With r²SCAN, we obtain for SmPd2Pb [P63/mmc] a volume of 21.4 Å³/atom.
Calculations on monoclinic BaW₄B₄ [C2/m, #12] with r²SCAN yield a volume of 16.9 Å³/atom.
Calculations on tetragonal Ce₃O [P4/nmm, #129] with PBEsol yield a volume of 20.2 Å³/atom.
With r²SCAN, we obtain for cubic Ti₄Co₉Al₃ [Pm3̄m, #221] a volume of 12.3 Å³/atom.